First-principles data

non-crystalline In-Ga oxide of metal composition In:Ga = 2:1, In atom (bonded to 5 O; 2.95 Å from the defect) at an O vacancy (charge 0; the missing O was bonded to 1 In and 2 Ga; nearest metals Ga at 1.7 Å, Ga at 2.0 Å, In at 2.4 Å, In at 2.9 Å and Ga at 3.7 Å) by r2SCAN (remark: such values missed their lab check, which had only other elements; a learned potential made the glass; it may ionize in a larger cell; the sign means little, as η is near 1) -> quadrupole coupling C_Q of ¹¹⁵In 241 MHz, field-gradient asymmetry η 0.96
amorphous multicomponent oxide with In, Ga and Zn cations in a mole ratio of 1:1:2, O atom (neighbours Ga at 1.97 Å (which has 4 O), Ga at 1.98 Å (4 O), Zn at 1.99 Å (4 O), In at 2.31 Å (5 O); 1.99 Å from the defect) at an O vacancy (charge +2; the missing O was bonded to 1 Ga and 3 Zn; nearest metals Zn at 1.7 Å, Zn at 2.4 Å, Ga at 2.4 Å, Zn at 3.0 Å and Ga at 3.3 Å) by r2SCAN (remark: such values missed their lab check; a learned potential made the glass; includes a lasting rearrangement of the glass) -> quadrupole coupling C_Q of ¹⁷O -1.95 MHz, field-gradient asymmetry η 0.07
gas-phase dissociative ionization e⁻ + PdF(hfac) → Pd(hfac)⁺ + F + 2 e⁻, hfac: hexafluoroacetylacetonato by B2GP-PLYP-D3(BJ)//ωB97X-D3(BJ) (remark: not checked against measurements) -> thermochemical threshold energy at 0 K 11.90 eV
wurtzite AlN (P63mc), Ga on Al's site next to O on N's site, charge 0, spin 1/2, about Cs symmetry, nucleus: Ga with 3 N at 1.96 to 1.97 Å, part of the defect and with the most spin by DD-PBE0 on HSE06 geometries (remark: this charge is never the stable one; the isotropic part lacks core polarization) -> isotropic ⁶⁹Ga hyperfine coupling a 2791 MHz, axial ⁶⁹Ga hyperfine coupling b (A∥ = a + 2b) 84.3 MHz
tetragonal Ru2Al3 (I4/mmm), free-standing 0.44 nm thick (110) film, 2 atomic layers thick, [1-10] transport direction, T = 300 K by PBEsol + non-self-consistent spin-orbit coupling on rescaled r2SCAN geometries (remark: not checked against measurements; functionals differ widely on its moments) -> ballistic conductance per width 4.15 G₀/nm, ballistic conductance per cross-sectional area 0.739 ×10¹⁵ S/m², ratio to the bulk's ballistic conductance per area 1.45, ratio to the bulk's conductivity (at the same constant relaxation time) 0.995
monoclinic HfO2 (P21/c), In on Hf's site next to Zr on Hf's site, charge +1, spin 1, about C1 symmetry, nucleus: Zr with 7 O at 2.04 to 2.22 Å, part of the defect, 2.15 Å from the atom with the most spin by r2SCAN on HSE06 geometries -> net spin on the atom (in its Voronoi cell) -0.018 electrons
wurtzite gallium nitride (P63mc), defect pair of tin incorporated on the gallium sublattice and lithium incorporated on the gallium sublattice, lowest formation energy configuration for each q by HSE06 (remark: not checked against measurements) -> relaxation volume (charge 0) 7.9 Å³, slope of the formation energy with tensile biaxial strain in the (001) plane (charge 0) -165 meV/%, slope of the formation energy with tensile strain under uniaxial stress along [100] (charge 0, minimum over orientations) -73 meV/%, slope of the formation energy with tensile strain under uniaxial stress along [100] (charge 0, maximum over orientations) -46 meV/%
zinc blende ZnO with Al on 8.33% of the cation sites and compensating vacancies on 4.17% of the cation sites, stress-free, one quasi-random Zn42Al4O48 cell by HSE06 on r2SCAN+rVV10 geometries (remark: not checked against measurements) -> energy relative to the wurtzite phase 27.9 meV per formula unit